* BiSAt (space group P21/m): BEEF-vdW electron effective mass m* 0.29 m0
* ScIn2AlN4 (space group R3m): r²SCAN electron effective mass m* 0.43 m0
* sodium hexafluorotantalate (space group P42/mcm): mBEEF (remark: doubtful) electron effective mass m* 7.23 m0
* ordered Hg0.5Cd0.5Se0.75Te0.25 (space group Pm): HSE (remark: doubtful: the gap is so narrow that the bands may be inverted) electron effective mass m* 0.03 m0
* Ir3Na3SeS5 (space group Cm): r²SCAN (remark: doubtful) electron effective mass m* 0.38 m0
* Rb2MnF5Br (space group I4mm): GGA-PBEsol electron effective mass m* 1.51 m0
* Sn3SbO4F3 (space group R3): LDA electron effective mass m* 1.24 m0
* HfZnN2 (space group I41/amd): LDA electron effective mass m* 0.36 m0
* Pb2Sn2SSe3 (space group Pmm2): BEEF-vdW (remark: doubtful: the gap is so narrow that the bands may be inverted) electron effective mass m* 0.11 m0
* Y2Se2S (space group P-1): GGA-PBEsol (remark: doubtful) electron effective mass m* 0.37 m0
* GaRb2H5 (space group I4mm): r²SCAN electron effective mass m* 0.79 m0
* YGeNO2 (space group Imma): BLYP electron effective mass m* 0.94 m0
* CuAgWS4 (space group I222): LDA electron effective mass m* 0.62 m0
* Si3Ge2Sn (space group I-4m2): r²SCAN electron effective mass m* 0.28 m0
* Ba2FeH6 (space group Fm-3m): revTPSS (remark: doubtful) electron effective mass m* 2.08 m0
* Bi3GaSe3Te3 (space group Pm): revTPSS (remark: doubtful: the gap is so narrow that the bands may be inverted) electron effective mass m* 0.35 m0
* ordered Cs0.5Na0.5ZnSb (space group P-3m1): HSE electron effective mass m* 0.12 m0
* RbSbTe2 (space group R-3m): GGA-PBEsol electron effective mass m* 0.13 m0
* Na2ScInBr6 (space group R3): r²SCAN electron effective mass m* 2.16 m0
* CaRb2ClI3 (space group Immm): r²SCAN electron effective mass m* 0.36 m0
* Ag2SrSe2 (space group I4/mmm): LDA electron effective mass m* 0.08 m0
* Ga3GdO6 (space group R3): GGA-PBEsol electron effective mass m* 0.27 m0
* RbClF (space group I4/mmm): LDA electron effective mass m* 1.30 m0
* MnFr2Cl6 (space group Fm-3m): HSE electron effective mass m* 1.32 m0